C [#227], substitutional cerium impurity, neutral; HSE06 (remark: from a small supercell, whose images affect the defect strongly); isotropic on-site force constant of Ce 35.0 eV/Å²